Simulation summary

Within r2SCAN meta-GGA, an H atom (of a hydroxyl; nearest O at 0.980 and 2.00 Å; its O has Ga at 1.92 Å (which has 5 O), In at 2.18 Å (5 O)) at interstitial H (charge +1; as a hydroxyl; nearest metals Ga at 2.5 Å, In at 2.6 Å, Zn at 2.7 Å, Ga at 2.9 Å and Ga at 3.3 Å) in In-Ga-Zn oxide (amorphous, 1:3:2 metal atomic ratio) (remark: such values missed their lab check, which had only other elements; a learned potential made the glass) is found to have a quadrupole coupling C_Q of ²H of 0.249 MHz and a field-gradient asymmetry η of 0.08.